Computed values

Within GGA-PBEsol, polar orthorhombic (Pca21) Hf0.5Zr0.5O2 with La on 18.8% of the cation sites and compensating vacancies on 4.69% of the O sites (stress-free, one quasi-random Hf13Zr13La6O61 cell, single domain, axis 1 the long one and 3 along the polarization as counted from fluorite) (remark: not checked against measurements) is found to have an elastic stiffness coefficient c44 (Voigt notation) of 69 GPa, an elastic stiffness coefficient c55 (Voigt notation) of 61 GPa and an elastic stiffness coefficient c66 (Voigt notation) of 77 GPa.

the polar Pca2₁ phase of ZrO2 with 6.25 cat.% In and compensating vacancies on 1.56% of O sites (ε_biax = +2%, (111) film, one Zr30In2O63 SQS, monodomain, axes: 1 long, 3 along P (P = 0 in fluorite)) was studied in LDA (remark: not checked against measurements), where its elastic stiffness coefficient c44 (Voigt notation) equals 75 GPa, its elastic stiffness coefficient c55 (Voigt notation) equals 62 GPa and its elastic stiffness coefficient c66 (Voigt notation) equals 99 GPa.

Within r2SCAN+rVV10, Pca21 Y:ZrO2 (12.5% Y on the cation sublattice, 3.12% compensating V_O on the O sublattice, dopants filling adjacent (001) cation planes in sequence) (cell and ions relaxed to zero stress, Zr28Y4O62 cell, single-domain state, 1 along the long axis, 3 along P measured from the fluorite phase) (remark: not checked against measurements; the polar phase is strongly distorted) is found to have an elastic stiffness coefficient c44 (Voigt notation) of 62 GPa, an elastic stiffness coefficient c55 (Voigt notation) of 58 GPa and an elastic stiffness coefficient c66 (Voigt notation) of 78 GPa.

Within r²SCAN, polar orthorhombic (Pca21) Hf0.5Zr0.5O2 with Ga on 12.5% of the cation sites and compensating vacancies on 3.12% of the O sites ((111) film at 0% biaxial strain, one quasi-random Hf14Zr14Ga4O62 cell, single domain, axis 1 the long one and 3 along the polarization as counted from fluorite) (remark: not checked against measurements; the polar phase is strongly distorted) is found to have an elastic stiffness coefficient c44 (Voigt notation) of 70 GPa, an elastic stiffness coefficient c55 (Voigt notation) of 51 GPa and an elastic stiffness coefficient c66 (Voigt notation) of 83 GPa.

polar orthorhombic (Pca21) Hf0.5Zr0.5O2 with Ti on 12.5% of the cation sites (σ = 0, Hf14Zr14Ti4O64 SQS (one configuration), monodomain, direction 1 = longest axis, direction 3 = +P defined from the fluorite structure) was studied in r²SCAN (remark: not checked against measurements), where its elastic stiffness coefficient c44 (Voigt notation) equals 83 GPa, its elastic stiffness coefficient c55 (Voigt notation) equals 66 GPa and its elastic stiffness coefficient c66 (Voigt notation) equals 113 GPa.

polar orthorhombic (Pca21) ZrO2 with Al on 6.25% of the cation sites and Ta on 6.25% of the cation sites ((001) film at -2% biaxial strain, one quasi-random Zr28Al2Ta2O64 cell, single domain, axis 1 the long one and 3 along the polarization as counted from fluorite) was studied in r²SCAN (remark: not checked against measurements), where its elastic stiffness coefficient c44 (Voigt notation) equals 85 GPa, its elastic stiffness coefficient c55 (Voigt notation) equals 84 GPa and its elastic stiffness coefficient c66 (Voigt notation) equals 97 GPa.

Within r²SCAN, polar orthorhombic (Pca21) Hf0.5Zr0.5O2 with Sr on 3.12% of the cation sites and compensating vacancies on 1.56% of the O sites ((111) film at -2% biaxial strain, one quasi-random Zr16Hf15SrO63 cell, single domain, axis 1 the long one and 3 along the polarization as counted from fluorite) (remark: not checked against measurements) is found to have an elastic stiffness coefficient c44 (Voigt notation) of 90 GPa, an elastic stiffness coefficient c55 (Voigt notation) of 89 GPa and an elastic stiffness coefficient c66 (Voigt notation) of 123 GPa.

polar orthorhombic (Pca21) Hf0.5Zr0.5O2 with Ce on 25% of the cation sites (σ = 0, Hf12Zr12Ce8O64 SQS (one configuration), monodomain, direction 1 = longest axis, direction 3 = +P defined from the fluorite structure) was studied in r²SCAN (remark: not checked against measurements), where its elastic stiffness coefficient c44 (Voigt notation) equals 75 GPa, its elastic stiffness coefficient c55 (Voigt notation) equals 65 GPa and its elastic stiffness coefficient c66 (Voigt notation) equals 95 GPa.

Within r2SCAN+rVV10, the polar Pca2₁ phase of Hf0.5Zr0.5O2 with 18.8 cat.% Sm and compensating vacancies on 4.69% of O sites (σ = 0, Hf13Zr13Sm6O61 SQS (one configuration), monodomain, direction 1 = longest axis, direction 3 = +P defined from the fluorite structure) (remark: not checked against measurements; the polar phase is strongly distorted; a more distorted form of the stress-free polar phase is lower) is found to have an elastic stiffness coefficient c44 (Voigt notation) of 61 GPa, an elastic stiffness coefficient c55 (Voigt notation) of 64 GPa and an elastic stiffness coefficient c66 (Voigt notation) of 77 GPa.

Within LDA, polar orthorhombic (Pca21) Hf0.5Zr0.5O2 with Al on 3.12% of the cation sites, Y on 3.12% of the cation sites and compensating vacancies on 1.56% of the O sites (stress-free, one quasi-random Hf15Zr15AlYO63 cell, single domain, axis 1 the long one and 3 along the polarization as counted from fluorite) (remark: not checked against measurements) is found to have an elastic stiffness coefficient c44 (Voigt notation) of 82 GPa, an elastic stiffness coefficient c55 (Voigt notation) of 83 GPa and an elastic stiffness coefficient c66 (Voigt notation) of 120 GPa.

Within HSE, polar orthorhombic (Pca2_1) Hf0.5Zr0.5O2, Gd on 12.5% of cation sites, Ce on 6.25% of cation sites, compensating O vacancies on 3.12% of O sites (σ = 0, Hf13Zr13Gd4Ce2O62 SQS (one configuration), monodomain, direction 1 = longest axis, direction 3 = +P defined from the fluorite structure) (remark: not checked against measurements; the polar phase is strongly distorted; a more distorted form of the stress-free polar phase is lower) is found to have an elastic stiffness coefficient c44 (Voigt notation) of 71 GPa, an elastic stiffness coefficient c55 (Voigt notation) of 49 GPa and an elastic stiffness coefficient c66 (Voigt notation) of 69 GPa.

polar orthorhombic (Pca21) ZrO2 with Mg on 3.12% of the cation sites and Ta on 6.25% of the cation sites (σ = 0, Zr29Ta2MgO64 SQS (one configuration), monodomain, direction 1 = longest axis, direction 3 = +P defined from the fluorite structure) was studied in LDA (remark: not checked against measurements), where its elastic stiffness coefficient c44 (Voigt notation) equals 85 GPa, its elastic stiffness coefficient c55 (Voigt notation) equals 91 GPa and its elastic stiffness coefficient c66 (Voigt notation) equals 127 GPa.

polar orthorhombic (Pca2_1) ZrO2, La on 12.5% of cation sites, Ge on 6.25% of cation sites, compensating O vacancies on 3.12% of O sites (σ = 0, Zr26La4Ge2O62 SQS (one configuration), monodomain, direction 1 = longest axis, direction 3 = +P defined from the fluorite structure) was studied in HSE (remark: not checked against measurements; the polar phase is strongly distorted; a more distorted form of the stress-free polar phase is lower), where its elastic stiffness coefficient c44 (Voigt notation) equals 60 GPa, its elastic stiffness coefficient c55 (Voigt notation) equals 46 GPa and its elastic stiffness coefficient c66 (Voigt notation) equals 72 GPa.

Within r²SCAN, the polar Pca2₁ phase of Hf0.5Zr0.5O2 with 6.25 cat.% Y and compensating vacancies on 1.56% of O sites (ε_biax = -3%, (001) film, one Hf15Zr15Y2O63 SQS, monodomain, axes: 1 long, 3 along P (P = 0 in fluorite)) (remark: not checked against measurements) is found to have an elastic stiffness coefficient c44 (Voigt notation) of 90 GPa, an elastic stiffness coefficient c55 (Voigt notation) of 92 GPa and an elastic stiffness coefficient c66 (Voigt notation) of 139 GPa.

the polar Pca2₁ phase of HfO2 with 6.25 cat.% Al and compensating vacancies on 1.56% of O sites (ε_biax = 0%, (111) film, one Hf30Al2O63 SQS, monodomain, axes: 1 long, 3 along P (P = 0 in fluorite)) was studied in GGA-PBEsol (remark: not checked against measurements), where its elastic stiffness coefficient c44 (Voigt notation) equals 71 GPa, its elastic stiffness coefficient c55 (Voigt notation) equals 59 GPa and its elastic stiffness coefficient c66 (Voigt notation) equals 103 GPa.

polar orthorhombic (Pca21) HfO2 ((111) film at +1% biaxial strain, single domain, axis 1 the long one and 3 along the polarization as counted from fluorite) was studied in LDA (remark: not checked against measurements), where its elastic stiffness coefficient c44 (Voigt notation) equals 94 GPa, its elastic stiffness coefficient c55 (Voigt notation) equals 95 GPa and its elastic stiffness coefficient c66 (Voigt notation) equals 138 GPa.

Within r2SCAN+rVV10, Sc-doped polar orthorhombic (Pca2_1) ZrO2 with Sc on 6.25% of cation sites, compensating vacancies on 1.56% and uncompensated vacancies on 1.56% of the O sites (σ = 0, Zr30Sc2O62 SQS (one configuration), monodomain, direction 1 = longest axis, direction 3 = +P defined from the fluorite structure) (remark: not checked against measurements) is found to have an elastic stiffness coefficient c44 (Voigt notation) of 79 GPa, an elastic stiffness coefficient c55 (Voigt notation) of 81 GPa and an elastic stiffness coefficient c66 (Voigt notation) of 111 GPa.

Within GGA-PBEsol, polar orthorhombic (Pca21) ZrO2 with Sc on 6.25% of the cation sites and F on 3.12% of the anion sites (stress-free, one quasi-random Zr30Sc2O62F2 cell, single domain, axis 1 the long one and 3 along the polarization as counted from fluorite) (remark: not checked against measurements) is found to have an elastic stiffness coefficient c44 (Voigt notation) of 80 GPa, an elastic stiffness coefficient c55 (Voigt notation) of 82 GPa and an elastic stiffness coefficient c66 (Voigt notation) of 116 GPa.

the polar o-phase of Hf0.5Zr0.5O2 (space group Pca2_1) doped with Mo at 12.5% of cation sites and charge-balanced by vacancies on 6.25% of cation sites (σ = 0, Zr14Hf12Mo4O64 SQS (one configuration), monodomain, direction 1 = longest axis, direction 3 = +P defined from the fluorite structure) was studied in LDA (remark: not checked against measurements), where its elastic stiffness coefficient c44 (Voigt notation) equals 69 GPa, its elastic stiffness coefficient c55 (Voigt notation) equals 65 GPa and its elastic stiffness coefficient c66 (Voigt notation) equals 103 GPa.

Within HSE, Al-doped polar orthorhombic (Pca2_1) ZrO2 with Al on 6.25% of cation sites, compensating vacancies on 1.56% and uncompensated vacancies on 3.12% of the O sites (σ = 0, Zr30Al2O61 SQS (one configuration), monodomain, direction 1 = longest axis, direction 3 = +P defined from the fluorite structure) (remark: not checked against measurements) is found to have an elastic stiffness coefficient c44 (Voigt notation) of 75 GPa, an elastic stiffness coefficient c55 (Voigt notation) of 59 GPa and an elastic stiffness coefficient c66 (Voigt notation) of 96 GPa.

Within GGA-PBEsol, polar orthorhombic (Pca21) ZrO2 with Sc on 3.12% of the cation sites and Nb on 3.12% of the cation sites (σ = 0, Zr30ScNbO64 SQS (one configuration), monodomain, direction 1 = longest axis, direction 3 = +P defined from the fluorite structure) (remark: not checked against measurements) is found to have an elastic stiffness coefficient c44 (Voigt notation) of 81 GPa, an elastic stiffness coefficient c55 (Voigt notation) of 83 GPa and an elastic stiffness coefficient c66 (Voigt notation) of 120 GPa.

Within HSE, polar orthorhombic (Pca2_1) ZrO2, Gd on 6.25% of cation sites, Si on 3.12% of cation sites, compensating O vacancies on 1.56% of O sites (σ = 0, Zr29Gd2SiO63 SQS (one configuration), monodomain, direction 1 = longest axis, direction 3 = +P defined from the fluorite structure) (remark: not checked against measurements) is found to have an elastic stiffness coefficient c44 (Voigt notation) of 71 GPa, an elastic stiffness coefficient c55 (Voigt notation) of 58 GPa and an elastic stiffness coefficient c66 (Voigt notation) of 97 GPa.

Within GGA-PBEsol, polar orthorhombic (Pca21) ZrO2 with Sn on 25% of the cation sites (stress-free, one quasi-random Zr24Sn8O64 cell, single domain, axis 1 the long one and 3 along the polarization as counted from fluorite) (remark: not checked against measurements) is found to have an elastic stiffness coefficient c44 (Voigt notation) of 76 GPa, an elastic stiffness coefficient c55 (Voigt notation) of 49 GPa and an elastic stiffness coefficient c66 (Voigt notation) of 100 GPa.

Within r2SCAN+rVV10, polar orthorhombic (Pca21) Hf0.5Zr0.5O2 with Ce on 6.25% of the cation sites ((111) film at -2% biaxial strain, one quasi-random Hf15Zr15Ce2O64 cell, single domain, axis 1 the long one and 3 along the polarization as counted from fluorite) (remark: not checked against measurements) is found to have an elastic stiffness coefficient c44 (Voigt notation) of 92 GPa, an elastic stiffness coefficient c55 (Voigt notation) of 97 GPa and an elastic stiffness coefficient c66 (Voigt notation) of 134 GPa.